Calculated properties

At the LDA+U level, rhombohedral bismuth iron aluminum oxide (Bi$_2$FeAlO$_6$) in R$\bar{3}$, #148 (+1% (0001) biaxial strain) shows a calculated E$_g$ of 1.46 eV.

According to MACE-MPA-0 (machine-learned potential), MnHg2Ga2 in Fmmm (-3.6% biaxial strain in the (001) plane) (remark: not the ground state) has a strain-induced change in total energy of 22.74 meV per atom and an average in-plane normal stress (+ tensile, − compressive) of -5.107 GPa.

At the DFT-LDA level, tetragonal barium zirconium oxide (Ba$_3$Zr$_2$O$_7$) in I4/mmm, #139 shows a ΔH$_f$ of -3.69 eV per atom.

According to r2SCAN meta-GGA, an isolated sheet of ZrPtSe$_2$Te$_2$ (remark: doubtful) has an electron affinity of 4.45 eV.

At the r2SCAN meta-GGA level, a sheet of SnSeS (remark: doubtful) shows an electron affinity of 5.31 eV.

According to rVV10, monoclinic indium gallium aluminum phosphide (In$_4$GaAlP$_6$) in Cm, #8 (uniaxial strain ∥ [100]: +1.5%) has a calculated minimum direct band gap of 0.867 eV.

At the r2SCAN meta-GGA level, tetragonal hafnium vanadium oxide (HfVO$_4$) in P$\bar{4}$m2, #115 shows a maximum spin magnetic moment on a single atom of 1.071 Bohr magnetons.

According to LAK, orthorhombic intermetallic FePt$_2$Ni$_9$ in Cmmm, #65 has a N(E) within ~0.4 eV of E$_F$ of 0.851 states/eV per atom, a DOS spin polarization near E$_F$ of -68.04 % and a maximum spin magnetic moment on a single atom of 3.254 Bohr magnetons.

Experiment gives Ta2C (P-3m1) a formation enthalpy of -47.2 kcal/mol (298 K). According to MACE-MPA-0 (machine-learned potential), α-Ta2C in P-3m1 has a ΔH$_f$ of -0.64 eV per atom.

As measured, unstrained BeTe (zincblende, F-43m) has a density of 5.09 g/cm³ (calculated density). At the GGA-PBE level, wurtzite BeTe in P63mc (-0.75% biaxial strain in the (0001) plane) shows a unit-cell parameter a of 3.961 angstrom, a c lattice constant of 6.602 angstrom, a calculated density of 5.058 g/cm3, an average distance from each atom to its closest neighbor of 2.437 angstrom, a shortest bond length from Te to its first coordination sphere of 2.437 angstrom and a longest Te–neighbour distance in the first coordination sphere of 2.459 angstrom.

According to GGA-PBEsol, trigonal zinc mercury sulfide (Zn$_2$HgS$_3$) in P3m1, #156 has an average electron effective mass of 0.11 mₑ.

According to GGA-PBE, an isolated sheet of manganese titanium chloride (MnTiCl$_6$) (in-plane strain: -1.2%, biaxial) has a magnetic moment of 0.62 μB per atom.

At the GGA-PBEsol level, Cs2PtBr6 in Fm-3m (on the lattice of Cs2PtCl6) (remark: without LO-TO splitting) shows a top zone-centre optical mode of 237 cm⁻¹.

According to r2SCAN meta-GGA, thortveitite-type YPS (shear strain of +1.12% between the [010] and [100] directions) has a calculated E$_g$ of 5.39 eV.

According to CHGNet 0.3.0 (machine-learned potential), tetragonal Ni$_2$SeO in P4/mmm, #123 has a bulk modulus B$_0$ of 148 GPa.

According to rVV10, Sr2RuSnO6 in P4/mmm has a N(E) within ~0.2 eV of E$_F$ of 0.288 states/eV per atom, a DOS spin polarization near E$_F$ of -71.38 % and a maximum spin magnetic moment on a single atom of 1.417 Bohr magnetons.

According to GGA-PBEsol, alpha-lithium iodate (uniaxial strain ∥ [0001]: +2%) has a strain-induced change in total energy of 0.643 meV per atom and an axial stress under uniaxial loading (tensile positive) of 1.137 GPa.

According to r2SCAN meta-GGA, orthorhombic cadmium zinc selenide (Cd$_4$ZnSe$_5$) in Imm2, #44 has a ΔH$_f$ of -0.77 eV per atom.

At the GGA-PBE level, cubic trilithium bismuthide in Fm$\bar{3}$m, #225 (remark: without LO-TO splitting) shows a top zone-centre optical mode of 311 cm⁻¹.

At the PBE+D3(BJ) level, SnSTe in P3m1 (at 2 GPa) shows an average volume per atom of 24.8 Å³ per atom.

According to PBE+D3(BJ), rhombohedral Ga$_2$TeSe in R3m, #160 (remark: doubtful) has a calculated density of 5.316 g/cm3.

According to r2SCAN+rVV10, monoclinic Mg$_2$YPO$_6$ in Cc, #9 (remark: doubtful: it includes the strain energy of another functional's geometry) has a ΔH$_f$ of -2.87 eV per atom.

In the lab, TaC (B1, Fm-3m) shows a shear modulus of 220 GPa (300 K). In the lab, TaC (Fm-3m) shows a Young's modulus of 560 GPa. At the revPBE level, TaC in F-43m shows a N(E) within ~0.2 eV of E$_F$ of 0.362 states/eV per atom, an avg. Fermi velocity v$_F$ of 6.886 10⁵ m/s, a modulus of rigidity (Hill average) of 78.60 GPa, a VRH-averaged elastic modulus E of 210.8 GPa and an energy difference ΔE vs. the rock salt (B1) structure of 503.2 meV per atom.

According to GGA-PBEsol, orthorhombic silver thallium telluride (AgTlTe) in Pnma, #62 has an average electron effective mass of 0.17 mₑ.